Simulation summary

## Fr3Cu3As2 (R-3m), neutral Cu vacancy, 32-atom cell
HSE06 results
calculated widest DOS gap near the Fermi level EF: 1.225 eV
calculated ε(lowest unoccupied) − ε(highest occupied): 0.000 eV

## MgSnO2 (Pmm2), sheet, 2 layers
r2SCAN results
remark: doubtful
electron affinity (EA): 2.0 eV

## monoclinic AgBa₂In₂ (C2/m), thallium incorporated on the indium sublattice (Tl_In) (3-fold site), 1 in 12
r2SCAN+D3(BJ) results
D(E) averaged from about 0.4 eV below to about 0.4 eV above EF: 0.531 states/eV per atom

## RbTaSBr4 (C2), neutral O interstitial, 28-atom cell
r2SCAN50 results
calculated widest DOS gap near the Fermi level EF: 4.859 eV
calculated ε(lowest unoccupied) − ε(highest occupied): 4.859 eV

## tetragonal CoGe₂Nb (P4/nmm), (100) slab, 9.2 Å film
vdW-DF3-opt2 results
electron work function: 4.7 eV

## tetragonal Al₈NiZr₂ (P4/mmm), manganese incorporated on the nickel sublattice (Mn_Ni), 1 in 4
PBEsol results
D(E) averaged from about 0.4 eV below to about 0.4 eV above EF: 0.390 states/eV per atom

## tetragonal Al₂MgO₄ (I4₁/amd), silver incorporated on the aluminum sublattice (Ag_Al), 1 in 8
B3LYP results
remark: doubtful: the moment doesn't fit the electron count, so bands are partly filled on this k-mesh
calculated widest DOS gap near the Fermi level EF: 3.485 eV
calculated ε(lowest unoccupied) − ε(highest occupied): 0.000 eV
net spin magnetization integrated over the cell: 1 μB
largest local spin magnetic moment μ_spin: 0.380 μB

## tetragonal AlMnSi (I4mm)
HSE06+SOC results
calculated electronic band gap: 2.1 eV